{"formula": "900 °C-grown Si with 10^19.25/cm³ Ga doping", "xc": "HSE (25% exact exchange in Si, 33% in Ge) defect energies with mass action", "remark": "an upper limit", "log₁₀ of the charge carried by compensating defects in e per cm³": 12}
{"formula": "CsCl-type InLa", "sg": "Pm-3m", "case": "(110) face", "xc": "r2SCAN+rVV10", "work function Φ [eV]": 3.0}
{"formula": "B2La3Ni7", "sg": "R-3m", "case": "(0001) face", "xc": "PET-MAD", "E_TS for N2 dissociation (relaxed and evaluated with an ML potential) [eV]": -0.17, "E_ads(N2, molecular) (MLIP energies and geometries) [eV]": -1.29, "N2 dissociation final-state energy E_FS (adjacent fragments, ML potential energies and geometries) [eV]": -0.56}
{"formula": "HgS4Y2", "sg": "Fd-3m", "case": "(100) face", "xc": "r2SCAN+rVV10", "surface energy σ [J m⁻²]": 0.7}
{"formula": "As2CaO6", "sg": "P-31m", "xc": "HSE", "computed bandgap energy [eV]": 5.7}
{"formula": "Mo3O2S6", "sg": "P321", "xc": "DD-r2SCANH with spin-orbit coupling", "computed bandgap energy [eV]": 1.7}
{"formula": "ZnGeWO6", "sg": "P312", "xc": "r2SCAN+rVV10", "ΔE_f [eV/atom]": -2.0}
{"formula": "Pt3Ge/Ru(0001) under +1.5% strain at 250 °C", "xc": "VASP (RPBE)", "minimum energy change for swapping with a second-layer atom [eV]": 0.90, "atop M–CO stretch frequency [cm^-1]": 449, "vibrational frequency of the C–O stretch of CO on the atop site [cm^-1]": 2073, "temperature for thermal desorption [K]": 262, "fractional surface coverage (θ) of CO [ML]": 0.00}
{"formula": "H–Si(O)–S–Si–CH3 surface dimer (ε = +0.5%)", "xc": "GGA-PBE", "ΔE(strain + steric) [eV per dimer]": 1.25, "IP [eV]": 4.77}
{"formula": "In4PAs3-on-AlIn3As4 stack (AlIn3As4 strain +0.25%, cation-first sequence)", "xc": "GGA-PBEsol", "unsigned barrier strain [%]": 0.593}
{"formula": "OSSi", "sg": "P212121", "xc": "r2SCAN+rVV10", "mass density [g cm⁻³]": 2.43, "E_hull (compound itself excluded from the hull) [meV atom⁻¹]": 85, "E_coh [eV/atom]": 5.40}
{"formula": "Na2Pd5Sc4", "sg": "I4/mmm", "xc": "r2SCAN+rVV10", "computed bandgap energy [eV]": 0.0}
{"formula": "Au2Be", "sg": "I4/mcm", "xc": "GGA-PBE", "volume per atom [Å³/atom]": 15}
{"formula": "Ru2P", "sg": "Pnma", "case": "(210) surface", "xc": "PET-MAD (on structures that it relaxed, not DFT)", "MLIP activation barrier E_a for H2O dissociation from the gas phase at MLIP-optimized geometries [eV]": 0.03, "activation energy for H2O* dissociation (ML potential energies and geometries) [eV]": 0.70}
{"formula": "Cd3SiO5", "sg": "P4/nmm", "xc": "r²SCAN", "hydrogenic donor binding energy [meV]": 22.04, "effective donor Bohr radius a_D [Å]": 21.4, "static relative permittivity ε_r screening a point charge": 15.3}
{"formula": "AgPb3Se4", "sg": "I4/mcm", "case": "(001) face", "xc": "r2SCAN+rVV10", "surface energy σ [J m⁻²]": 0.4}
{"formula": "Ni6SbTe2", "sg": "I4mm", "xc": "GGA-PBEsol", "volume per atom [Å³/atom]": 15}
{"formula": "AsBBa3O3", "sg": "P63/mmc", "case": "(10-12) face, another cut", "xc": "r2SCAN+rVV10", "remark": "may be polar", "surface energy σ [J m⁻²]": 1.2}
{"formula": "Ag2BaCl4", "sg": "I422", "xc": "r²SCAN", "ε_∞ (r2SCAN)": 3.38}
{"formula": "GaAs, doped with 10^17 cm⁻³ Zn, grown at 650 °C with anion share 0.3", "xc": "HSE (33% exact exchange) defect energies in mass action", "remark": "an upper limit", "log₁₀ of the charge carried by compensating defects in e per cm³": 12}
{"formula": "K2MgTe2", "sg": "Ibam", "xc": "HSE", "computed minimum vertical gap between the valence and conduction bands [eV]": 3.41}
{"formula": "HgZr", "sg": "P4/mmm", "case": "(101) face", "xc": "GGA-PBE", "work function Φ [eV]": 4.2}
{"formula": "GdIr5", "sg": "P6/mmm", "case": "(10-10) surface", "xc": "PET-MAD, on a structure that it relaxed and DFT didn't", "ΔE_ads of N* (MLFF energy, MLFF-optimised geometry) [eV]": -0.41, "ΔE_ads of O* (MLFF energy, MLFF-optimised geometry) [eV]": -0.94, "ΔE_ads(N*) − ΔE_ads(O*) (MLFF energies, MLFF-optimised structures) [eV]": 0.53}
{"formula": "H6PtRb2", "sg": "P-3m1", "xc": "HSE", "computed minimum vertical gap between the valence and conduction bands [eV]": 4.81}
{"formula": "KBaAs", "sg": "F-43m", "xc": "r2SCAN+rVV10", "ΔE_f [eV/atom]": -1.0}
{"formula": "Si: the Si(001) surface with 1 Br, 1 P and 1 Si added, structure 8aa7e8", "xc": "Our DFT code (PBEsol)", "energy difference ΔE with respect to the starting configuration [eV]": -1.07}
{"formula": "C2Sn2Zr3", "sg": "P-3m1", "case": "compare: mixture", "xc": "GGA-PBE", "DFT-PBE atomic volume [Å³/atom]": 18.01, "PBE formation energy [eV/atom]": -0.698}
{"formula": "LiI·H2O", "sg": "Imma", "measured": "LiI(H2O) (phase not stated): formation enthalpy -141.4 kcal/mol (single crystal)", "xc": "r²SCAN", "ΔE_f [eV/atom]": -1.2}
{"formula": "K2PtS2", "sg": "Immm", "case": "P_S", "xc": "r2SCAN, against HSE06's band edges", "depth of the defect's deepest level from the nearer band edge [eV]": 0.83, "height of the impurity acceptor level above the valence-band edge [eV]": 1.55}
{"formula": "BrO3PbV", "sg": "Pca21", "xc": "HSE", "computed bandgap energy [eV]": 2.2}
{"formula": "Ge knocked out of Ge at −2% strain", "xc": "VASP (LDA)", "minimum recoil energy for displacement [eV]": 8.22, "return barrier [eV]": 0.990, "relaxation volume of the pair [Å3]": -10.3}
{"formula": "Nb3Sn7", "sg": "P-1", "xc": "r2SCAN+rVV10", "volume per atom [Å³/atom]": 23}